First-principles data

- β-Si₃N₄ [P6₃/m], Cᵢ, minimum-energy configuration at every charge state: HSE06 (remark: not checked against measurements) (0/1-) level relative to the valence band maximum 2.42 eV, pressure coefficient of the (0/-1) transition level relative to the valence band maximum -2 meV/GPa, pressure coefficient of EC − ε(0/-1) 16 meV/GPa
- N_O in amorphous In-Ga oxide (In:Ga = 1:1), O site originally coordinated by Ga (1.83 Å) and two In (2.09 and 2.10 Å): HSE06 (remark: a learned potential made the glass; not checked against measurements, and a related check on crystals missed; one site in one model; includes a lasting rearrangement of the glass) (1+/1-) level relative to the valence band maximum 1.35 eV
- In on S's site in free-standing monolayer 2H-MoS2: r2SCAN+rVV10 (remark: such values missed their lab check) (1+/0) level relative to the valence band maximum 0.51 eV, (1+/0) level's depth below the conduction band minimum 1.25 eV, (+1/0) charge transition level relative to the vacuum level -5.65 eV, (0/1-) level relative to the valence band maximum 1.51 eV, (0/1-) level's depth below the conduction band minimum 0.25 eV, (0/-1) charge transition level relative to the vacuum level -4.65 eV
- Si2ON2 [Cmc21], Nb on Si's site: DD-RSH-CAM (remark: less sure for a partly filled d or f shell; the carriers may be the host's own; a charge may not be stable; the host's gap may be too wide; this method missed its lab check) (2-/3-) level relative to the valence band maximum 7.62 eV, (2-/3-) level's depth below the conduction band minimum 0.49 eV